- Mo(110) with no preadsorbed species, band of the rock of CH3 bonded to Si (mixed with the rock of CH3 bonded to Mo and Si; the higher in wavenumber of 2 such; one mode per cell) at the reacting site before the step Cl* + SiMe3* → SiMe3Cl (earlier: SiMe3Cl dissociates at its bond to Cl), 1.1 nm² cell: PBEsol (remark: such values missed their lab check in r2SCAN+rVV10) harmonic frequency ω 786 cm-1
- bixbyite diindium trioxide, Zn_In–Zn_In center, charge -1, spin 1/2, on the In site with 6 O at a mean 2.18 Å and the In site with 6 O at a mean 2.19 Å, about C1 symmetry, nucleus: O with 1 Zn at 2.07 Å and 2 In at 2.25 Å, with the most spin: r2SCAN on HSE06 geometries (remark: this charge is never the stable one) ¹⁷O quadrupole coupling constant -10.7 MHz, atomic spin population (Voronoi partitioning) 0.616 electrons
- bare (111)-oriented rhodium surface, C atom (in CH3; bonded to 3 H, and to 2 Rh of the surface) of the adsorbed product of the step AlMe3 → AlMe2* + Me*, coverage 1.01 per nm²: RPBE ΔSCF on r2SCAN+rVV10 geometries (remark: not checked against measurements; the product may have lower forms) C 1s CLS (reference: C bonded to 3 H and Al in TMAl gas, WF of the adsorbate-free surface added) -0.57 eV
- monoclinic HfO2(001) between Ti3AlC(001) electrodes, Ti atom (bonded to 1 C at 2.12 Å, 1 Cl at 2.43 Å, 4 Al at 2.64 to 3.09 Å and 1 Hf at 3.24 Å; bonded to the added Cl; in the electrode's outer plane) at Cl on O's site (2.2 Å into the monoclinic HfO2(001) from the electrode's outer plane) in a stack: LAK ΔSCF on r2SCAN geometries (remark: atoms' shifts narrowly missed their lab check; one small model of the interface; the stack's own moments are left out) Ti 2p chemical shift relative to the same atom in the absence of the defect -0.47 eV
- amorphous Si3N4 with F and NH surface densities of 4.3 and 4.3 nm⁻², respectively, etch step (*N)2(*NH)SiF + F2(g) → (*N)2SiF2···*NHF (F2 adding across the Si-N back bond (to *NH)), at the Si that starts bonded to F at 1.59, N at 1.69, N at 1.80 and N at 1.84 Å, 1.16 nm² cell: HSE06-D3(BJ)//r2SCAN+rVV10 (remark: one patch of a glass that a learned potential made; one site of one small amorphous model; the surface is metastable, as it has a lower form) theoretical E_gap (thin slab, incl. surface states, before reaction) 4.96 eV, vacuum-aligned HOMO level of the starting slab -6.93 eV, slab LUMO energy vs. vacuum before the reaction step -1.96 eV
- cubic yttrium sesquioxide (#206), V_O–N_O center, charge +2, spin 1/2, about C1 symmetry, nucleus: Y with 5 O at 2.22 to 2.34 Å and 1 N at 2.39 Å, 2.39 Å from the atom with the most spin: r2SCAN on HSE06 geometries (remark: the isotropic part lacks core polarization) isotropic part of the ⁸⁹Y hyperfine tensor 5.01 MHz, Y-89 axial HFCC b (A∥ = a_iso + 2b) -0.73 MHz
- carbon (C) (#227), V_C–Si_C center, charge -1, spin 1/2, about C2h symmetry, nucleus: C with 4 C at 1.53 to 1.55 Å, 2.46 Å from the atom with the most spin, mean of 4 alike: r2SCAN on HSE06 geometries atomic spin population (Voronoi partitioning) 0.015 electrons
- fluorinated α-Al2O3(0001) with 15.3 F/nm², top Al atom (originally bonded to 3 O and 3 F) carrying 3 NH2 (the surface has 3 F fewer), 1.37 nm² cell: r2SCAN+rVV10 q_Bader(Al) 2.56 e, summed ligand Bader charge -2.42 e, Δz of the Al atom (positive outward) 0.16 angstrom, shortest Al-surface bond distance, d_min 2.00 angstrom, residual coordination number of the Al atom to the surface 3
- 4H-SiC(0001) with one H on each top Si atom, recoil ejection of C from the surface, kick along the outward normal to the C atom, which has 4 C-Si bonds to the surface and lies 2.10 Å below the highest atom, 0.98 nm² cell at 0 K: PBEsol on r2SCAN geometries (remark: not checked against measurements) neutral C removal energy at frozen geometry 13.35 eV
- Ir grain-boundary diffusion in the (10-11)[1-210] symmetric tilt GB of HCP Ru: r2SCAN (remark: this method missed its lab check) Q ∥ [1-210] (incl. any defect formation) 3.85 eV, Q ∥ [10-1-2] (incl. any defect formation) 4.60 eV, activation energy in the easiest direction minus the bulk value -1.54 eV, activation energy in the easiest direction minus the bulk value, plus the segregation energy -1.54 eV
- interstitial H in the subsurface of Si/Ti-terminated TiSi(210), axes b < c < a, 1.0 H atoms/nm², most stable site up to 2.15 Å deep: RPBE on rescaled rev-vdW-DF2 geometries (remark: the same calculation in rev-vdW-DF2 missed its lab check on pure metals) reaction energy ΔE for 1/2 H2(g) → absorbed H (ΔE < 0 exothermic) 0.04 eV, relative energy vs. surface H 0.13 eV
- pristine m-HfO2(-111), ordered monolayer of the carboxylic acid C8H8O2 (R-COOH → RCOO* + H*, R = benzyl, H* on a surface anion): BEEF-vdW on rev-vdW-DF2 geometries (remark: not checked against measurements; a small difference, which magnifies errors) incremental reaction energy per added molecule (2.29 → 4.58 nm⁻², negative if exothermic) -1.0 eV